First-principles data

When the band of the O-H stretch of OH bonded to Hf (the 2nd highest in wavenumber of 3 such; one mode per cell) at the reacting site after the step O-HfCl(OH)2* + H2O → O-Hf(OH)3* + HCl (earlier: HfCl4 binds at O-H and loses Cl as HCl, then H2O replaces the grafted group's Cl with OH, releasing HCl (twice)) on α-cristobalite SiO₂(101) surface with 4.9 single silanol groups per nm² (cell covering 1.6 square nanometres) is calculated with rev-vdW-DF2 (remark: the product may have lower forms), the mean length of the stretching bonds is 0.969 Å.
When the band of the free N-H stretch of hydrogen-bonded NH2 bonded to Si (the lower in wavenumber of 2 such; one mode per cell) at the reacting site before the step N-H* + N-Hf(NH2)3* → (N)2Hf(NH2)2* + NH3 (earlier: HfCl4 binds at N-H and loses Cl as HCl, then NH3 replaces the grafted group's Cl with NH2, releasing HCl (three times)) on β-Si₃N₄(0001) with surface densities of 6.0 nm⁻² for NH₂ and 6.0 nm⁻² for NH (cell covering 1.5 square nanometres) is calculated with rev-vdW-DF2, the mean length of the stretching bonds is 1.024 Å.